{"compound": "AlN", "space_group": "F-43m", "method": "GGA-PBE", "remark": "doubtful: it includes the strain energy of another functional's geometry", "E_form [eV/atom]": -1.4, "experiment": "AlN (wurtzite, P63mc): formation enthalpy -318.4 kJ/mol (300 K)"}
{"compound": "NaCuO2 (100) surface", "space_group": "C2/m, no. 12", "system": "5.7 Å thick", "method": "GGA-PBE", "nearest-neighbor distance averaged over all atoms [Å]": 1.976, "height difference between the highest and lowest nuclei in the film [Å]": 3.499, "min. internuclear distance [Å]": 1.852}